Computed values

In2Zr3OF12 [R-3m] by r²SCAN -> nearest-neighbour bond length d(Zr–F) 2.01 angstrom, nearest-neighbour bond length d(Zr–O) 2.07 angstrom, nearest-neighbour bond length d(In–F) 2.63 angstrom
TlYbI3 [Cmcm] by r2SCAN+rVV10 -> nearest-neighbour bond length d(Yb–I) 3.07 angstrom, nearest-neighbour bond length d(Tl–I) 3.44 angstrom
GaVO3 [P63/mmc] by r2SCAN+U -> nearest-neighbour bond length d(Ga–O) 1.85 angstrom, nearest-neighbour bond length d(V–O) 2.08 angstrom
TbNiGe3 [Cmmm] by r²SCAN -> nearest-neighbour bond length d(Ni–Ge) 2.28 angstrom, nearest-neighbour bond length d(Tb–Ge) 3.06 angstrom
BiSn4Te3 [I4/mmm] by r2SCAN+rVV10 -> nearest-neighbour bond length d(Bi–Sn) 3.14 angstrom, nearest-neighbour bond length d(Sn–Te) 3.14 angstrom
RuBrCl2 [Ama2] by r2SCAN+rVV10 -> nearest-neighbour bond length d(Ru–Cl) 2.35 angstrom, nearest-neighbour bond length d(Ru–Br) 2.48 angstrom
Li4NiPd3O8 [C2/m] by r2SCAN+U -> nearest-neighbour bond length d(Li–O) 1.96 angstrom, nearest-neighbour bond length d(Pd–O) 2.00 angstrom, nearest-neighbour bond length d(Ni–O) 2.06 angstrom
Ca4Ag3Au2 [P-3m1] by r²SCAN -> minimum Ag–Ag interatomic distance 2.87 angstrom, nearest-neighbour bond length d(Ag–Au) 2.95 angstrom, nearest-neighbour bond length d(Ca–Au) 2.99 angstrom, nearest-neighbour bond length d(Ca–Ag) 3.07 angstrom
Zr2Ag3Al2 [Cmmm] by r²SCAN -> minimum Al–Al interatomic distance 2.58 angstrom, nearest-neighbour bond length d(Ag–Al) 2.72 angstrom, minimum Ag–Ag interatomic distance 2.78 angstrom, nearest-neighbour bond length d(Zr–Al) 2.87 angstrom
Zr2PdZn [I4/mmm] by r²SCAN -> nearest-neighbour bond length d(Zr–Pd) 2.93 angstrom, nearest-neighbour bond length d(Zr–Zn) 2.93 angstrom
KMgPuBr6 [P-31c] by r2SCAN+rVV10 -> nearest-neighbour bond length d(Mg–Br) 2.68 angstrom, nearest-neighbour bond length d(Pu–Br) 2.88 angstrom, nearest-neighbour bond length d(K–Br) 3.22 angstrom
Ba6GeS2Cl3 [C2/m] by r2SCAN+rVV10 -> nearest-neighbour bond length d(Ba–S) 3.16 angstrom, nearest-neighbour bond length d(Ba–Ge) 3.18 angstrom, nearest-neighbour bond length d(Ba–Cl) 3.29 angstrom